{"formula": "Cd2ZnS2Se", "sg": "P3m1", "case": "at 4.5 GPa", "xc": "r2SCAN", "hole effective mass (harmonic mean over directions) [m_0]": 0.373}
{"formula": "Fr2AsOF5", "sg": "I4mm", "case": "under uniaxial strain of -2.4% in the [110] direction, other dimensions fixed", "xc": "r2SCAN+D4", "remark": "doubtful", "hole effective mass (harmonic mean over directions) [m_0]": 2.454}
{"formula": "CsHgInF6", "sg": "P312", "xc": "r2SCAN", "remark": "doubtful: two programs disagree under PBEsol", "hole effective mass (harmonic mean over directions) [m_0]": 7.893}
{"formula": "CClN", "sg": "Pmmn", "xc": "r2SCAN+D3(BJ)", "remark": "doubtful", "hole effective mass (harmonic mean over directions) [m_0]": 4.475}
{"formula": "MgTa2O6", "sg": "P42/mnm", "case": "-1.5% biaxial strain in the (001) plane", "xc": "LDA", "hole effective mass (harmonic mean over directions) [m_0]": 1.821}
{"formula": "SnZrO3", "sg": "Amm2", "case": "+1% biaxial strain in the (010) plane, other dimensions held", "xc": "PBEsol", "hole effective mass (harmonic mean over directions) [m_0]": 0.563, "strain energy per atom [meV/atom]": 1.906, "mean biaxial stress (tension positive) [GPa]": 2.501}
{"formula": "Li2KICl2", "sg": "I-42m", "xc": "LDA", "hole effective mass (harmonic mean over directions) [m_0]": 1.706}
{"formula": "Cs2InSb", "sg": "P2_1/m", "case": "under uniaxial strain of +0.5% in the [010] direction", "xc": "revTPSS", "hole effective mass (harmonic mean over directions) [m_0]": 1.244}
{"formula": "ZrPtS4", "sg": "P-1", "xc": "r2SCAN+D3(BJ)", "hole effective mass (harmonic mean over directions) [m_0]": 0.878, "relative energy vs. P2/m ordering [meV/atom]": -38.00}
{"formula": "Cs2InH4F", "sg": "P4/mmm", "xc": "mTASK", "hole effective mass (harmonic mean over directions) [m_0]": 1.513}
{"formula": "LuSb2O4Cl", "sg": "P4/mmm", "xc": "r2SCAN", "hole effective mass (harmonic mean over directions) [m_0]": 0.819, "polycrystalline shear modulus in the Voigt-Reuss-Hill approximation [GPa]": 48.88, "Hill-averaged Young's modulus [GPa]": 123.5, "elastic stiffness constant C11 [GPa]": 200.5, "elastic stiffness constant C12 [GPa]": 114.8}
{"formula": "carbon dioxide", "sg": "Cmce", "case": "at 1 gigapascals", "xc": "r2SCAN", "hole effective mass (harmonic mean over directions) [m_0]": 2.473}
{"formula": "Sr3Mg2Li2As4", "sg": "P-3m1", "xc": "WC", "hole effective mass (harmonic mean over directions) [m_0]": 0.279}
{"formula": "C3H9ClSn", "sg": "P21/m", "case": "at 1 GPa", "xc": "mBJ", "remark": "doubtful", "hole effective mass (harmonic mean over directions) [m_0]": 4.292}
{"formula": "AgBC4N4", "sg": "P-43m", "case": "at 1.5 GPa", "xc": "GLLB-SC", "remark": "doubtful", "hole effective mass (harmonic mean over directions) [m_0]": 4.240}
{"formula": "Sr3Mg3SeTeS4", "sg": "C2", "xc": "BEEF-vdW", "hole effective mass (harmonic mean over directions) [m_0]": 0.714}
{"formula": "Ga3B3As4P2", "sg": "P3m1", "xc": "r2SCAN", "hole effective mass (harmonic mean over directions) [m_0]": 0.246}
{"formula": "Rb2MnBr4", "sg": "Fmmm", "case": "under uniaxial strain of +2% in the [001] direction, other dimensions fixed", "xc": "r2SCAN", "hole effective mass (harmonic mean over directions) [m_0]": 1.782, "largest local spin magnetic moment μ_spin [μB]": 4.473, "strain energy per atom [meV/atom]": 1.502, "uniaxial stress (+ tensile, − compressive) [GPa]": 0.651}
{"formula": "PSnF7", "sg": "P-1", "xc": "optPBE-vdW", "remark": "doubtful", "hole effective mass (harmonic mean over directions) [m_0]": 4.483}
{"formula": "C38H22", "sg": "P21/c", "case": "at 0.5 GPa", "xc": "r2SCAN+D3(BJ)", "remark": "doubtful: two programs disagree under rVV10", "hole effective mass (harmonic mean over directions) [m_0]": 2.852}
{"formula": "KLaTi2O6", "sg": "C2/m", "xc": "r2SCAN", "remark": "doubtful", "hole effective mass (harmonic mean over directions) [m_0]": 1.481}
{"formula": "Cd6S5Te", "sg": "R3", "case": "under uniaxial strain of +1% in the [1-100] direction", "xc": "GLLB-SC", "hole effective mass (harmonic mean over directions) [m_0]": 0.399}
{"formula": "Li2CdTe2", "sg": "P2_1/m", "xc": "vdW-DF3-opt1", "hole effective mass (harmonic mean over directions) [m_0]": 0.503}
{"formula": "CaIn2O4", "sg": "I4/mmm", "xc": "r2SCAN", "hole effective mass (harmonic mean over directions) [m_0]": 1.611}